DFT results

r2SCAN predicts that YNiPd<sub>2</sub>Ga<sub>4</sub> in R-3m has a plasma frequency of 5.22 eV, a rms Fermi velocity of 6.56 ×10⁵ m/s, a resistivity times mean free path of 12.6 ×10⁻¹⁶ Ω m², a lowest plasma frequency of 3.28 eV, a highest plasma frequency of 5.95 eV and a resistivity times mean free path along best axis of 9.93 ×10⁻¹⁶ Ω m².